We ran r²SCAN on Zr₄C₃O (Pm3̄m) and found that its net moment is 0.00 μB/atom.